First-principles data

GaRh4Sc2Zn (No. 123) by r2SCAN+rVV10 (remark: doubtful: it includes the strain energy of another functional's geometry) → enthalpy of formation -0.94 eV/atom
defect chalcopyrite Al2CdTe4 (No. 82) by GGA-PBEsol → enthalpy of formation -0.41 eV/atom
CaKSb (No. 129) by HSE → theoretical minimum direct band gap 2.306 eV, median optical transition energy 4.112 eV
magnesium germanium nitride (No. 166), (10-10) in-plane biaxial strain of -3%, no out-of-plane cell relaxation by HSE06+BSE → RI at 589 nm (incl. excitons) 2.425
Zr2Ir (I4/mmm) by GGA-PBEsol → ρλ figure of merit for basal-plane transport 12.36 10⁻¹⁶ Ω m², ρλ figure of merit for c-axis transport 10.22 10⁻¹⁶ Ω m²
GeSc3Se2 (No. 71), +3% [100] uniaxial strain by GGA-PBEsol → mean density of states in a window of roughly ±0.2 eV centred on E_F 0.335 states/eV per atom, strain-induced change in total energy 6.308 meV atom⁻¹, longitudinal stress in uniaxial tension (+) or compression (−) 3.324 GPa
AlIn2N4Sc (No. 8) by GGA-PBEsol → mean atomic volume 11.2 Å³ per atom
As3In6NP2 (No. 156), biaxially strained by +2% in the (0001) plane by PET-OMAD-S (machine-learned potential) (remark: without LO-TO splitting) → ω_max(Γ) 502 cm⁻¹
CaAu5 (F-43m) by HSE12s → theoretical bandgap energy 0.00 eV; vs experimental value: band gap 0 eV (AuBe5 type, a metal, no gap)
HfZr4 (No. 71) by WC → mean density of states in a window of roughly ±0.2 eV centred on E_F 0.940 states/eV per atom
AlPSe3Te (No. 1) by OFR2 → mean atomic volume 27.5 Å³ per atom
CuInNi (No. 216) by optB88-vdW → minimum optical phonon frequency ω_min at the Γ point (imaginary modes negative) 155.2 cm⁻¹
AgLu2Pd (No. 123) by HSE → mean atomic volume 21.6 Å³ per atom
Li2Ca2BrCl5 (P1) by HSE → G_VRH 11.68 GPa, aggregate Young's modulus Y (VRH) 29.82 GPa, maximum zone-centre phonon frequency ω_max of the modelled cell 287.4 cm⁻¹, mixing energy relative to LiCaCl3 and LiCaBr3 in the R3c structure 2.411 meV atom⁻¹, Voigt-Reuss-Hill Poisson ratio ν_VRH 0.277, polycrystalline longitudinal sound velocity 3.996 km s⁻¹
BaMnP (No. 129) by SevenNet-0 (machine-learned potential) → bulk modulus K 27 GPa
BaSnTe2 (No. 166) by PET-OMat-S (machine-learned potential) → mean atomic volume 38.9 Å³ per atom